DFT results

| compound | system | functional | remark | adsorption energy (negative if bound) [eV] |
|---|---|---|---|---|
| Mo(CH2CHCH2)Cp(CO)2 adsorbed on Mo(110) precovered with 2.9 CH2CHCH2 per nm² | 1.75 nm² cell | r²SCAN+rVV10//rev-vdW-DF2 | the same calculation in rev-vdW-DF2 missed its lab check on clean surfaces; the layer rearranges into a higher form than its reference, and a lower one may exist; an adsorbed state may be short-lived; the search may have missed a lower arrangement of the layer | -2.86 |